{"compound": "MnCoCdSi", "space_group": "P4mm", "system": "(110) surface, 5.8 Å film", "method": "DFT (LDA)", "remark": "doubtful: it includes the strain energy of another functional's geometry", "surface energy γ [J/m^2]": 1.9}
{"compound": "KRhSe2", "space_group": "P-3m1", "system": "(10-10) surface, 16.5 Å film", "method": "HISS+SOC", "remark": "doubtful: it includes the strain energy of another functional's geometry", "surface energy γ [J/m^2]": 0.5}
{"compound": "FeCo3Ge", "space_group": "Cmcm", "system": "(001) surface, 7.9 Å film", "method": "r2SCAN+rVV10", "remark": "doubtful: it includes the strain energy of another functional's geometry", "surface energy γ [J/m^2]": 2.3}
{"compound": "LuSeO3Cl", "space_group": "Pnma", "system": "(010) facet, 6.8 Å thick film", "method": "hybrid DFT (HSE06)", "surface energy γ [J/m^2]": 0.4}
{"compound": "NiCrP", "space_group": "Pnma", "system": "(010) facet, 5.2 Å thick film", "method": "hybrid DFT (HSE06)", "remark": "not the ground state; doubtful: it includes the strain energy of another functional's geometry", "surface energy γ [J/m^2]": 1.7}
{"compound": "Zn3BeTe4", "space_group": "I-42m", "system": "(100) facet, 14.9 Å thick film", "method": "DFT-PBEsol", "surface energy γ [J/m^2]": 0.9}
{"compound": "Sn4Rh3", "space_group": "C2/m", "system": "(100) facet, 12.5 Å thick film", "method": "DFT-PBEsol", "surface energy γ [J/m^2]": 1.7}
{"compound": "Al3CuTi2", "space_group": "P6_3/mmc", "system": "(10-10) facet, 4.4 Å thick film", "method": "hybrid DFT (HSE06)", "remark": "doubtful: it includes the strain energy of another functional's geometry", "surface energy γ [J/m^2]": 1.8}
{"compound": "LaRhGe", "space_group": "P63/mmc", "system": "(11-20) surface, 4.2 Å film", "method": "DFT (r2SCAN)", "surface energy γ [J/m^2]": 1.2}
{"compound": "Pt5Rh2Mo2", "space_group": "C2/m", "system": "(100) facet, 8.2 Å thick film", "method": "PET-OMat-S (machine-learned potential)", "surface energy γ [J/m^2]": 2.1}
{"compound": "InCd2CuSe4", "space_group": "Cm", "system": "(010) facet, 8.4 Å thick film", "method": "DFT (r2SCAN)", "surface energy γ [J/m^2]": 0.3}
{"compound": "In2PSb", "space_group": "Ima2", "system": "(010) surface, 11.0 Å film", "method": "DFT (r2SCAN)", "surface energy γ [J/m^2]": 0.5}
{"compound": "Ga2Au8Sc", "space_group": "P-1", "system": "(100) facet, 9.9 Å thick film", "method": "DFT (r2SCAN)", "remark": "doubtful: it includes the strain energy of another functional's geometry", "surface energy γ [J/m^2]": 0.9}
{"compound": "Al2Ga2NP3", "space_group": "P3m1", "system": "(11-20) facet, 7.3 Å thick film", "method": "hybrid DFT (HSE06)", "remark": "doubtful: it includes the strain energy of another functional's geometry", "surface energy γ [J/m^2]": 0.4}
{"compound": "NiHf3Ge2", "space_group": "Pnma", "system": "(100) facet, 15.9 Å thick film", "method": "vdW-DF3-opt2", "remark": "doubtful: it includes the strain energy of another functional's geometry", "surface energy γ [J/m^2]": 2.0}
{"compound": "HgTl2SnI4", "space_group": "C2/m", "system": "(010) surface, 4.6 Å film", "method": "MACE-MPA-0 (machine-learned potential)", "surface energy γ [J/m^2]": 0.1}